Simulation summary

HgSe (mercury(II) selenide) (P42/mnm, No. 136), Ag(Hg) center, 1-in-16 replacement
functional: r2SCAN+D3(BJ)-ATM
remark: doubtful
total magnetization of the cell: 0.000 Bohr magnetons
largest atomic spin magnetic moment: 0.000 Bohr magnetons

Ta2O5 (ditantalum pentoxide) (Cmmm, No. 65), Cr(Ta) center, 1-in-8 replacement
functional: HLE17
total magnetization of the cell: 1 Bohr magnetons
largest atomic spin magnetic moment: 1.597 Bohr magnetons

α-nickel(II) molybdate, Si(Ni) center (site 2 of 2), 1-in-4 replacement
functional: MVS
remark: doubtful
total magnetization of the cell: 4.003 Bohr magnetons
largest atomic spin magnetic moment: 1.609 Bohr magnetons

La2Si2O7 (P1), N substituting for O (site 11 of 14), 1 in 28
functional: DFT-PBEsol
total magnetization of the cell: 1 Bohr magnetons

ordered Mg0.5Zn0.5TlF3 (Fm-3m, No. 225), Au(Zn) center, 1-in-4 replacement
functional: r2SCAN+rVV10
total magnetization of the cell: 1 Bohr magnetons
largest atomic spin magnetic moment: 0.661 Bohr magnetons

Li4HF3 (Pm-3m, No. 221), O(F) center, 1-in-12 replacement
functional: DFT (LDA)
total magnetization of the cell: 1 Bohr magnetons
largest atomic spin magnetic moment: 0.433 Bohr magnetons

wadsleyite (Mg2SiO4) (Imma), Bi substituting for Mg (site 1 of 3), 1 in 8
functional: DFT-PBEsol
total magnetization of the cell: 1 Bohr magnetons
largest atomic spin magnetic moment: 0.176 Bohr magnetons

ZrSn3S8 (P3m1, No. 156), As(S) center (site 4 of 8), 1-in-24 replacement
functional: rVV10
total magnetization of the cell: 0.948 Bohr magnetons
largest atomic spin magnetic moment: 0.265 Bohr magnetons

MgCN2 (magnesium carbodiimide) (R-3m, No. 166), Mn(Mg) center, 1-in-8 replacement
functional: DFT-r2SCAN
total magnetization of the cell: 5 Bohr magnetons
largest atomic spin magnetic moment: 4.360 Bohr magnetons

chalcopyrite zinc silicon diarsenide, Mn(Zn) center, 1-in-10 replacement
functional: DFT-r2SCAN
total magnetization of the cell: 5 Bohr magnetons
largest atomic spin magnetic moment: 4.275 Bohr magnetons

tetragonal barium tungsten oxide, Ge(W) center, 25% Ge-doped
functional: DFT (LDA)
total magnetization of the cell: 2 Bohr magnetons
largest atomic spin magnetic moment: 0.445 Bohr magnetons

Na2TaBiO6 (R3, No. 146), Ti(Bi) center, 1-in-4 replacement
functional: DFT-r2SCAN
total magnetization of the cell: 1 Bohr magnetons
largest atomic spin magnetic moment: 0.122 Bohr magnetons

RbLiO (Pnma, No. 62), As(O) center, 1-in-8 replacement
functional: DFT-PBEsol
total magnetization of the cell: 1 Bohr magnetons
largest atomic spin magnetic moment: 0.401 Bohr magnetons

Pd3ZnO6 (Cmmm, No. 65), V(Pd)[0] center (6-fold site), 40 atoms/cell
functional: r2SCAN+D3(BJ)
total magnetization of the cell: 3.926 Bohr magnetons
largest atomic spin magnetic moment: 0.360 Bohr magnetons

AgI (silver monoiodide) (P63mc, No. 186), V(I)[0] center (site 1 of 2), 32 atoms/cell
functional: HSE06+D3(BJ)
remark: doubtful
total magnetization of the cell: 0.500 Bohr magnetons
largest atomic spin magnetic moment: 0.061 Bohr magnetons

LaNbO4 (I41/a), Ce substituting for La, 10% Ce
functional: DFT-r2SCAN
total magnetization of the cell: 1 Bohr magnetons
largest atomic spin magnetic moment: 0.944 Bohr magnetons